Simulation summary

- Ti3InN (space group Cmmm), B substituting for N, 1 in 6: PET-OMat-S (machine-learned potential) substitution energy E_sub 3.0 eV